{"compound": "Ag1 Al2 Cu1 Se4", "space_group": "I-42m", "method": "r²SCAN", "mean LO phonon frequency ωLO [meV]": 39}
{"compound": "Ca1 Cu2 F8 Sr1", "space_group": "I-4", "method": "r²SCAN and HSE06", "k²_max (thickness-shear mode) [%]": 0.9, "maximum effective transverse piezoelectric coefficient e31,f [C/m²]": 0.29, "largest piezoelectric energy harvesting (PEH) figure of merit [GPa]": 0.95}
{"compound": "Ca1 O6 Si1 Te1", "space_group": "P312", "system": "free carriers (electrons)", "method": "HSE06+SOC", "thermoelectric power at 600 K and a carrier density of 1e+18 cm⁻³ [uV/K]": -511, "thermoelectric power at 600 K and a carrier density of 1e+19 cm⁻³ [uV/K]": -315, "thermoelectric power at 600 K and a carrier density of 1e+20 cm⁻³ [uV/K]": -138, "thermoelectric power at 600 K and a carrier density of 1e+21 cm⁻³ [uV/K]": -38}
{"compound": "Rb2PbO3", "space_group": "Cmc21", "method": "r²SCAN", "max. phonon frequency [cm⁻¹]": 615, "highest Γ-point LO phonon wavenumber [cm⁻¹]": 615, "phonon band center [cm⁻¹]": 212, "Debye temperature from the mean lattice vibrational frequency [K]": 407, "max. phononic bandgap width [cm⁻¹]": 58, "zero-point vibrational energy (ZPVE) [meV per atom]": 39.5}
{"compound": "Ag1 Cd1 Cu1 S4 Si1", "space_group": "I-4", "method": "r²SCAN", "rms thermal displacement of Si atoms parallel to c at 298 K [Å]": 0.093, "rms displacement of Si perpendicular to c at 298 K [Å]": 0.091, "rms thermal displacement of S atoms parallel to c at 298 K [Å]": 0.109, "rms displacement of S perpendicular to c at 298 K [Å]": 0.107}
{"compound": "copper germanium telluride", "space_group": "Imm2", "system": "free holes", "method": "r²SCAN+SOC", "remark": "The undoped crystal's own electrons and holes change the coefficient by 10 μV/K or more up to 10²¹ per cm³ at 300 K, up to 10²¹ at 600 K and up to 10²¹ at 900 K, and the second set's often at heavier doping and lower temperature too. Those values, of which some even have their sign reversed, hang on the overlap, and on giving electrons and holes the same relaxation time. r2SCAN can close a real gap", "thermoelectric power at 300 K and a carrier density of 1e+18 cm⁻³ [uV/K]": -1, "thermoelectric power at 300 K and a carrier density of 1e+19 cm⁻³ [uV/K]": -1, "thermoelectric power at 300 K and a carrier density of 1e+20 cm⁻³ [uV/K]": 2, "thermoelectric power at 300 K and a carrier density of 1e+21 cm⁻³ [uV/K]": 20}
{"compound": "Ba3 S2 Se1", "space_group": "Immm", "system": "free holes", "method": "r²SCAN+SOC", "thermoelectric power at 300 K and a carrier density of 1e+18 cm⁻³ [uV/K]": 595, "thermoelectric power at 300 K and a carrier density of 1e+19 cm⁻³ [uV/K]": 399, "thermoelectric power at 300 K and a carrier density of 1e+20 cm⁻³ [uV/K]": 224, "thermoelectric power at 300 K and a carrier density of 1e+21 cm⁻³ [uV/K]": 97}
{"compound": "Ba1 Bi1 O6 Sb1 Sr1", "space_group": "P-1", "method": "r²SCAN", "mean LO phonon frequency ωLO [meV]": 57}
{"compound": "CaFe2O4-type magnesium aluminate", "method": "r²SCAN", "electron Fröhlich coupling constant": 2.05, "electron polaron binding energy [meV]": 184, "effective mass of the electron polaron [m_e]": 0.58, "mean LO phonon frequency ωLO [meV]": 87}
{"compound": "NaZn(CO3)(OH)", "space_group": "Pc", "method": "r²SCAN", "k²_max (thickness-shear mode) [%]": 10.9, "maximum effective transverse piezoelectric coefficient e31,f [C/m²]": 0.78, "largest piezoelectric energy harvesting (PEH) figure of merit [GPa]": 6.8}
{"compound": "Al3 C5 Hf3", "space_group": "P63/mmc", "method": "r²SCAN", "percent change in lattice parameter a per 1% change in volume": 0.30, "relative change in cell parameter c (%) for a relative volume change of 1%": 0.39}
{"compound": "As1 La8 S4 Se3", "space_group": "R-3m", "method": "r²SCAN", "phonon energy ħω below which 50% of the resistivity ρ(77 K) arises [meV]": 12}